Q: What does r2SCAN+rVV10 give for ZnCdHgSe₂Te (#8)?
A: The ΔE_mix vs. P3m1 Cd₂HgSe₂Te and P3m1 Zn₂HgSe₂Te is -0.452 meV/atom.